Crystal	Case	Theory	Remark	Result
NO adsorbed on the (0001) surface of ruthenium precovered with 1.3 dmbd per nm²	1.59 nm² cell, dmbd: 2,3-dimethylbutadiene	RPBE//rev-vdW-DF2	the same calculation in rev-vdW-DF2 missed its lab check on clean surfaces	energy of adsorption (negative = exothermic) -2.20 eV
MgCp2 adsorbed on α-cristobalite SiO2(101) with 4.9 F per nm²	non-dissociative adsorption, θ = 0.61 nm⁻²	ωB97M-V//r2SCAN+rVV10	not checked against measurements	adsorption energy, defined as E(adsorbate/surface) − E(surface) − E(free adsorbate) -0.49 eV
Al(CH3)ClI adsorbed on Al/Cu-terminated η2-CuAl(001) (axes b < c < a)	-	rev-vdW-DF2	this method missed its lab check	energy of adsorption (negative = exothermic) -2.14 eV; formation energy relative to Al(s), CH4(g), HCl(g), HI(g) and H2(g) -3.55 eV
MoOCl4 adsorbed on Si(111), with one H on each top Si atom	coverage 0.87 per nm², intact	HSE06-D3//r2SCAN+rVV10	not checked against measurements; the program warned about an electronic state; the gap nearly closes, so it's sensitive to the cell and method	adsorption energy, defined as E(adsorbate/surface) − E(surface) − E(free adsorbate) -0.74 eV
atomic F on Si-terminated Mo3Si(110) with 14.8 F per nm² preadsorbed	surface cell area 1.35 nm²	RPBE//rev-vdW-DF2	the same calculation in rev-vdW-DF2 missed its lab check on clean surfaces; the surface itself rearranges; the layer has a lower arrangement that the search missed; may include a further rebuilding of the surface	energy of adsorption (negative = exothermic) -3.95 eV
H2O adsorbed on Mo(321) precovered with 2.4 (Cp) per nm²	1.67 nm² cell	r2SCAN+rVV10//rev-vdW-DF2	the same calculation in rev-vdW-DF2 missed its lab check on clean surfaces; the layer has a lower arrangement that the search missed	energy of adsorption (negative = exothermic) -0.72 eV
RhCl(CO)2 adsorbed on Rh(111) with an Al precoverage of 11.9 nm⁻²	surface cell area 1.01 nm²	rev-vdW-DF2	this method missed its lab check on clean surfaces; a bond is so stretched that an adsorbate may be little more than its pieces; an adsorbed state may be short-lived; it may split as it lands; the search may have missed a lower arrangement of the layer	energy of adsorption (negative = exothermic) -4.12 eV; E_ads − E_ads(clean surface), positive if weaker -0.54 eV
IrCl3 adsorbed on Ir(111) with an Cl precoverage of 7.8 nm⁻²	surface cell area 1.03 nm²	optB88-vdW//rev-vdW-DF2	the same calculation in rev-vdW-DF2 missed its lab check on clean surfaces; the layer rearranges into a higher form than its reference, and a lower one may exist; an adsorbed state may be short-lived; the search may have missed a lower arrangement of the layer	energy of adsorption (negative = exothermic) -2.32 eV
SiMe2(NMe2)2 adsorbed on hydroxylated β-Ga2O3(010), with 5.8 terminal OH and 5.8 bridging OH per nm²	non-dissociative adsorption, θ = 0.73 nm⁻²	HSE06-D3//r2SCAN+rVV10	not checked against measurements	adsorption energy, defined as E(adsorbate/surface) − E(surface) − E(free adsorbate) -1.01 eV
NiCp(NO) adsorbed on Al/Ni-terminated NiAl(110) precovered with 22.4 Ni per nm²	surface cell area 0.94 nm²	optB88-vdW//rev-vdW-DF2	the same calculation in rev-vdW-DF2 missed its lab check on clean surfaces; the surface itself rearranges; the layer rearranges into a higher form than its reference, and a lower one may exist; an adsorbed state may be short-lived	energy of adsorption (negative = exothermic) -3.74 eV
atomic I adsorbed on Si-terminated NbSi2(10-12) precovered with 16.9 Nb per nm²	1.53 nm² cell	r2SCAN+rVV10//rev-vdW-DF2	the same calculation in rev-vdW-DF2 missed its lab check on clean surfaces; the surface itself rearranges; the layer rearranges into a lower form than its reference; the layer is metastable	energy of adsorption (negative = exothermic) -4.49 eV; E_ads − E_ads(clean surface), positive if weaker -1.61 eV
cyclo[CH2CH2CH2CH2CHCH] adsorbed on Mo/Si-terminated tetragonal MoSi2(110)	-	RPBE//rev-vdW-DF2	the same calculation in rev-vdW-DF2 missed its lab check	energy of adsorption (negative = exothermic) 0.01 eV; reaction energy of formation from gaseous CH4 and gaseous H2 6.03 eV
Cl2 adsorbate on a hydroxylated In2O3(111) surface (bixbyite structure) with a bridging OH coverage of 3.4 per nm²	non-dissociative adsorption, θ = 0.56 nm⁻²	HSE06-D3//r2SCAN+rVV10	not checked against measurements; partly dissociated, with a bond stretched by over 18%; a bond of the surface opens	adsorption energy, defined as E(adsorbate/surface) − E(surface) − E(free adsorbate) -0.75 eV
SiMe4 adsorbed on bare hexagonal La2O3(0001)	non-dissociative adsorption, θ = 0.83 nm⁻²	RPBE-D3//r2SCAN+rVV10	not checked against measurements	adsorption energy, defined as E(adsorbate/surface) − E(surface) − E(free adsorbate) -0.43 eV
Al(EtCp) adsorbed on Al-terminated Ni2Al3(10-11)	-	r2SCAN+rVV10//rev-vdW-DF2	the same calculation in rev-vdW-DF2 missed its lab check	energy of adsorption (negative = exothermic) -2.13 eV; formation energy referenced to solid Al and gas-phase CH4 and H2 6.92 eV
SiH2Cl2 adsorbed on a silicon-terminated C54 TiSi2(111) surface already carrying 10.3 CH3 per square nanometer	surface cell area 1.36 nm²	rev-vdW-DF2	this method missed its lab check on clean surfaces; the surface itself rearranges; the layer rearranges into a lower form than its reference; an adsorbed state may be short-lived; the layer has a lower arrangement that the search missed; may include a further rebuilding of the surface	energy of adsorption (negative = exothermic) -0.27 eV
WCl5 adsorbed on germanium (100)-(2×1) terminated with one Cl per dimer atom	non-dissociative adsorption, θ = 0.78 nm⁻²	rev-vdW-DF2//r2SCAN+rVV10	not checked against measurements	adsorption energy, defined as E(adsorbate/surface) − E(surface) − E(free adsorbate) -0.37 eV
CuI adsorbed on Al/Cu-terminated θ-CuAl2(101)	-	RPBE//rev-vdW-DF2	the same calculation in rev-vdW-DF2 missed its lab check	energy of adsorption (negative = exothermic) -2.54 eV; formation energy referenced to solid Cu and gas-phase HI and H2 -1.36 eV
adsorbed CoCl2 on CoSi(100) (mixed Co/Si termination, CH3 precoverage 6.8 nm⁻²)	surface cell area 1.17 nm²	r2SCAN+rVV10//rev-vdW-DF2	the same calculation in rev-vdW-DF2 missed its lab check on clean surfaces; the layer rearranges into a higher form than its reference, and a lower one may exist; the slab's lower magnetic state isn't used	energy of adsorption (negative = exothermic) -1.99 eV; E_ads − E_ads(clean surface), positive if weaker 1.45 eV
MoO2Cl2 on the GaN(0001) surface with three F atoms per four top-layer Ga	non-dissociative adsorption, θ = 0.95 nm⁻²	ωB97M-V//r2SCAN+rVV10	not checked against measurements; the slab has an unscreened polarization field; a bond of the surface opens	adsorption energy, defined as E(adsorbate/surface) − E(surface) − E(free adsorbate) -1.99 eV
RuCp2 adsorbed on GaAs(100)-(2×2), ending in As-S pairs	non-dissociative adsorption, θ = 0.78 nm⁻²	rev-vdW-DF2//r2SCAN+rVV10	not checked against measurements	adsorption energy, defined as E(adsorbate/surface) − E(surface) − E(free adsorbate) -0.59 eV
SiH2(NHtBu)2 adsorbed on chlorinated rutile TiO2(110), with 2.6 terminal Cl and 2.6 bridging Cl per nm²	non-dissociative adsorption, θ = 0.44 nm⁻²	r2SCAN+rVV10	not checked against measurements; depends on the slab's thickness; at best metastable, as a reacted form is lower in r2SCAN+rVV10; a bond of the surface opens	adsorption energy, defined as E(adsorbate/surface) − E(surface) − E(free adsorbate) -1.36 eV
SiMe2(NMe2)2 adsorbed on bare monoclinic HfO2(001)	non-dissociative adsorption, θ = 0.95 nm⁻²	rev-vdW-DF2//r2SCAN+rVV10	not checked against measurements; the surface is metastable, as it has a lower form; a bond of the surface opens	adsorption energy, defined as E(adsorbate/surface) − E(surface) − E(free adsorbate) -1.63 eV
SiMe3(NMe2) adsorbed on chlorinated α-Al2O3(0001), with 5.1 terminal Cl and 5.1 bridging OH per nm²	non-dissociative adsorption, θ = 0.73 nm⁻²	ωB97M-V//r2SCAN+rVV10	not checked against measurements	adsorption energy, defined as E(adsorbate/surface) − E(surface) − E(free adsorbate) -0.37 eV
Mo(CO)6 adsorbed on bare Ti(0001)	coverage 0.84 per nm², intact	rev-vdW-DF2	the same calculation in r2SCAN+rVV10 missed its lab check; the program warned about an electronic state; at best metastable, as a reacted form is lower in r2SCAN+rVV10	adsorption energy, defined as E(adsorbate/surface) − E(surface) − E(free adsorbate) -11.20 eV
cyclo-CH2CH2CH2CHCH adsorbed on the Al/Ru-terminated RuAl(110) surface	-	optB88-vdW//rev-vdW-DF2	the same calculation in rev-vdW-DF2 missed its lab check	energy of adsorption (negative = exothermic) -1.33 eV; reaction energy of formation from gaseous CH4 and gaseous H2 3.48 eV
SiH2I2 adsorbed on CsCl-type RuSi(110), Ru/Si termination, Cl precoverage 7.2 nm⁻²	surface cell area 0.97 nm²	rev-vdW-DF2	this method missed its lab check on clean surfaces; the layer rearranges into a higher form than its reference, and a lower one may exist; an adsorbed state may be short-lived	energy of adsorption (negative = exothermic) -0.74 eV
Br(ads) on Al3Ti(110) (Al termination, Al(CH3) precoverage 5.7 nm⁻²)	surface cell area 1.4 nm²	r2SCAN+rVV10//rev-vdW-DF2	the same calculation in rev-vdW-DF2 missed its lab check on clean surfaces; an adsorbed state may be short-lived; the layer has a lower arrangement that the search missed; the search may have missed a lower arrangement of the layer	energy of adsorption (negative = exothermic) -3.21 eV; E_ads − E_ads(clean surface), positive if weaker 0.07 eV
SiMe2(NMe2)2 adsorbed on fluorinated rutile SnO2(110), with 4.7 terminal F and 4.7 bridging F per nm²	non-dissociative adsorption, θ = 0.78 nm⁻²	rev-vdW-DF2//r2SCAN+rVV10	not checked against measurements; the gap nearly closes, so it's sensitive to the cell and method; depends on the slab's thickness	adsorption energy, defined as E(adsorbate/surface) − E(surface) − E(free adsorbate) -1.88 eV
NH2 adsorbed on hydroxylated monoclinic ZrO2(-111), with 2.3 terminal OH, 2.3 bridging OH and 2.3 H2O per nm²	non-dissociative adsorption, θ = 0.75 nm⁻²	RPBE-D3//r2SCAN+rVV10	not checked against measurements	adsorption energy, defined as E(adsorbate/surface) − E(surface) − E(free adsorbate) -0.94 eV
Ni(CH2CHCH2)2 adsorbed on the N(CH3)2-precovered Si-terminated NiSi2(111) surface (2.6 N(CH3)2/nm²)	surface cell area 1.15 nm²	optB88-vdW//rev-vdW-DF2	the same calculation in rev-vdW-DF2 missed its lab check on clean surfaces	energy of adsorption (negative = exothermic) -2.27 eV; E_ads − E_ads(clean surface), positive if weaker 0.72 eV
SiH3N(CH3)2 adsorbed on Si-terminated MnP-type RhSi(011) (axes b < a < c) precovered with 3.8 CH2CHCH2 per nm²	surface cell area 1.58 nm²	optB88-vdW//rev-vdW-DF2	the same calculation in rev-vdW-DF2 missed its lab check on clean surfaces; the layer rearranges into a higher form than its reference, and a lower one may exist; an adsorbed state may be short-lived; it may split as it lands; the layer has a lower arrangement that the search missed	energy of adsorption (negative = exothermic) -0.82 eV; E_ads − E_ads(clean surface), positive if weaker 0.88 eV